| Compound | System | Functional | Remark | Isotropic ¹³⁷Ba hyperfine coupling a [MHz] | Anisotropic ¹³⁷Ba hyperfine parameter b (A∥ = a + 2b) [MHz] |
|---|---|---|---|---|---|
| monoclinic HfO2 | barium-hydrogen pair (Ba_Hf–H_i), charge 0, spin 1/2, about C1 symmetry, nucleus: Ba with 8 O at 2.39 to 3.22 Å and 1 H at 2.95 Å, part of the defect, 4.43 Å from the atom with the most spin | PBEsol on HSE06 geometries | this charge is never the stable one; the isotropic part lacks core polarization | 78.2 | 32.6 |